| Formula | Symmetry | Functional | Electron density of states mass [m_e] | Effective density of conduction states at 300 K [per cm³] | Distance to the next conduction band [eV] | Hole mass [m_e] | Hole density of states mass [m_e] | Effective density of valence states at 300 K [per cm³] |
|---|---|---|---|---|---|---|---|---|
| AlGaO8P2 | C2 | r2SCAN | 0.57 | 1.1e+19 | 2.92 | 5.0 | 4.5 | 2.4e+20 |